NaAlSi5 (Cmc21, No. 36) by r2SCAN+D3 → magnetic moment per atom 0.00 μB/atom
AgTaCl7 (P-1, No. 2) by r2SCAN → theoretical electronic band gap 2.39 eV
Sr2BC3N3 (Pm, No. 6) by r2SCAN → magnetic moment per atom 0.00 μB/atom
CsNaThF6 (P-3, No. 147) by r2SCAN → mean atomic volume 16.9 Å^3/atom
CsYTe2 (P63/mmc, No. 194) by DD-r2SCANH with spin-orbit coupling → theoretical electronic band gap 2.19 eV
Tl2Cu3InTe4 (P42/mcm, No. 132) by PBEsol → mean atomic volume 25.5 Å^3/atom
KAgCoTe2 (Cccm, No. 66) by r2SCAN+rVV10 → formation energy from the elements -0.44 eV/atom
Li2NdPb6 (F-43m, No. 216) by r2SCAN (remark: 4f moments left out) → magnetic moment per atom 0.00 μB/atom